Computed values

Q: What does DD-r2SCAN give for interstitial carbon in baddeleyite-type hafnium oxide (in its lowest form at each charge) (remark: not checked against measurements)?
A: The lowest principal value of the elastic dipole (positive if it expands the crystal) (charge +4, Fermi level at the valence band top) is -9.7 eV, the middle principal value of the elastic dipole (positive if it expands the crystal) (charge +4, Fermi level at the valence band top) is 3.7 eV and the highest principal value of the elastic dipole (positive if it expands the crystal) (charge +4, Fermi level at the valence band top) is 23.0 eV.

Q: What does GGA-PBEsol give for Bi on Si's site next to a vacancy of Si in 4H-SiC (space group P63mc) (in the lowest form on its migration path) (remark: a rival form or path lies close; the supercell may bias an open shell's anisotropy; not checked against measurements)?
A: The lowest principal value of the elastic dipole (positive if it expands the crystal) (charge -2, Fermi level at the valence band top) is -6.8 eV, the middle principal value of the elastic dipole (positive if it expands the crystal) (charge -2, Fermi level at the valence band top) is 10.0 eV and the highest principal value of the elastic dipole (positive if it expands the crystal) (charge -2, Fermi level at the valence band top) is 16.2 eV.